Computed values

When the (010) face of double perovskite La2MgIrO6 (outermost layer half a plane of O, subsurface half a plane of O, La, O, MgIr, O, La and 2 O) is calculated with r2SCAN, the surface energy per unit area is 1.57 J/m².
When the (110) surface of ZnSc2Se4 (space group Fd-3m) (ending in half a plane of ScSe2 over ZnScSe2) is calculated with r2SCAN, the direction-averaged surface stress (tensile positive) is -0.1 N/m.
We ran r2SCAN on a dilute Ag solute in orthorhombic Mo2C (remark: it replaces Mo) and found that its dissolution enthalpy under solute-saturated conditions is 2.69 eV and its ΔV on adding the solute is 2.8 Å³ per solute atom.
When a substitutional F impurity at the Te site in rock-salt PbTe (space group Fm-3m, no. 225) is calculated with r2SCAN+rVV10 with HSE06 band edges, the (1+/1-) defect level above the top of the valence band is 0.88 eV and the (1+/1-) defect level below the bottom of the conduction band is 0.27 eV.